First-principles data

gamma-MoC (P-6m2)
functional: BEEF-vdW
near-Fermi-level density of states (DOS, window half-width ≈ 0.4 eV): 0.237 states/eV per atom

Pt3In2 (P63/mmc), Mg substituting for In (site 1 of 3), 1 in 16
functional: DFT (PBEsol)
near-Fermi-level density of states (DOS, window half-width ≈ 0.4 eV): 0.267 states/eV per atom

Ni4Si (I4/m), Zn substituting for Ni, 25% Zn
functional: r2SCAN meta-GGA
near-Fermi-level density of states (DOS, window half-width ≈ 0.4 eV): 0.476 states/eV per atom

Ti3TaC2 (R-3m), Ge(C) center (next to 6 Ti), 1 in 8
functional: r2SCAN meta-GGA
near-Fermi-level density of states (DOS, window half-width ≈ 0.4 eV): 0.678 states/eV per atom

Pt2NiCu3 (C2/m), Fe substituting for Pt, 1 in 12
functional: WC
remark: doubtful
near-Fermi-level density of states (DOS, window half-width ≈ 0.4 eV): 0.722 states/eV per atom
spin polarisation near the Fermi level: -10.68 %
total spin moment m_s of the cell: 3.921 μ_B

V7Ge (Pm-3), Sn(Ge) center, 1 in 4
functional: DFT (PBEsol)
near-Fermi-level density of states (DOS, window half-width ≈ 0.4 eV): 1.039 states/eV per atom

half-Heusler UNiSn, Cu(Ni) center, 1 in 8
functional: DFT-LDA
near-Fermi-level density of states (DOS, window half-width ≈ 0.4 eV): 2.217 states/eV per atom
spin polarisation near the Fermi level: 75.91 %
total spin moment m_s of the cell: 16.34 μ_B
maximum local spin moment: 1.748 μ_B

V2Ni13 (P-1), v(V)⁰ center, 30-atom cell
functional: DFT-LDA
near-Fermi-level density of states (DOS, window half-width ≈ 0.4 eV): 1.534 states/eV per atom
spin polarisation near the Fermi level: -11.03 %
total spin moment m_s of the cell: 3.044 μ_B
maximum local spin moment: 0.294 μ_B

TiV2MoN4 (P3m1), v(N)⁰ center (next to 3 Mo and 3 V), 32-atom cell
functional: DFT (PBEsol)
near-Fermi-level density of states (DOS, window half-width ≈ 0.4 eV): 0.510 states/eV per atom

La3ZrSb5 (P6_3/mcm), V(Sb)⁰ center (7-fold site), 36-atom cell
functional: HSE06 hybrid DFT
near-Fermi-level density of states (DOS, window half-width ≈ 0.4 eV): 0.239 states/eV per atom

FeNiSnO4 (Imma)
functional: DFT (PBEsol)
near-Fermi-level density of states (DOS, window half-width ≈ 0.4 eV): 0.602 states/eV per atom
spin polarisation near the Fermi level: -37.27 %
maximum local spin moment: 3.272 μ_B

Mg5La6Ag (Cmmm)
functional: DFT (PBEsol)
near-Fermi-level density of states (DOS, window half-width ≈ 0.4 eV): 1.016 states/eV per atom

NiZnAs (F-43m), Ag(Ni) center, 1 in 8
functional: SCAN
near-Fermi-level density of states (DOS, window half-width ≈ 0.4 eV): 0.339 states/eV per atom

Ba2Sr2Cu (P4/mmm), V(Cu)⁰ center, 30-atom cell
functional: AM05
near-Fermi-level density of states (DOS, window half-width ≈ 0.4 eV): 1.002 states/eV per atom

ordered Sc2Hf1.5Ti0.5Ir3 (Cm)
functional: r2SCAN meta-GGA
near-Fermi-level density of states (DOS, window half-width ≈ 0.4 eV): 0.361 states/eV per atom
mixing energy relative to Sc2Hf2Ir3 and Sc2Ti2Ir3 in the R-3m structure: 7.226 meV per atom

MgNiSi (Pnma), Cu substituting for Ni, 1 in 8
functional: HSE06 hybrid DFT
near-Fermi-level density of states (DOS, window half-width ≈ 0.4 eV): 0.284 states/eV per atom

VPdTe4, Bi(V) center in a sheet, 1 in 6
functional: HSE06 hybrid DFT
near-Fermi-level density of states (DOS, window half-width ≈ 0.4 eV): 0.215 states/eV per atom
spin polarisation near the Fermi level: -18.06 %
total spin moment m_s of the cell: 3.99 μ_B
maximum local spin moment: 1.486 μ_B

ZrRh3Zn2 (P-3m1), Hf(Zr) center, 1 in 6
functional: r2SCAN meta-GGA
near-Fermi-level density of states (DOS, window half-width ≈ 0.4 eV): 0.349 states/eV per atom

ZrZn3 (Pm-3m), Sc substituting for Zr, 1 in 8
functional: HSE06 hybrid DFT
near-Fermi-level density of states (DOS, window half-width ≈ 0.4 eV): 0.535 states/eV per atom

HfRhGe (P31m), Ga substituting for Ge (next to 3 Hf and 6 Rh), 1 in 9
functional: AM05
near-Fermi-level density of states (DOS, window half-width ≈ 0.4 eV): 0.585 states/eV per atom

Au4LiPd2 (Immm)
functional: DFT (PBEsol)
near-Fermi-level density of states (DOS, window half-width ≈ 0.4 eV): 0.361 states/eV per atom
G_VRH: 39.19 GPa
Hill-averaged Young's modulus: 108.2 GPa
max. Γ phonon freq. (computed cell): 341.2 cm-1
mixing energy relative to Au4Li3 and Au4Pd3 in the Immm structure: -14.14 meV per atom
polycrystalline Poisson's ratio ν (Hill average): 0.381

InBi (P4/nmm), Re(In) center, 12.5% Re
functional: HSE06 hybrid DFT
near-Fermi-level density of states (DOS, window half-width ≈ 0.4 eV): 0.557 states/eV per atom

Hf2NbAl (Cmcm), H(i)⁰ center, 32-atom cell
functional: r2SCAN meta-GGA
near-Fermi-level density of states (DOS, window half-width ≈ 0.4 eV): 0.848 states/eV per atom

Ti4SiC2S (P-6m2), neutral Si vacancy, 32-atom cell
functional: HSE06 hybrid DFT
near-Fermi-level density of states (DOS, window half-width ≈ 0.4 eV): 0.318 states/eV per atom